Simulation summary

Compound	Space group	Method	Formation energy from the elements [eV/atom]
HfZr3As2P2	P3m1	r²SCAN	-1.46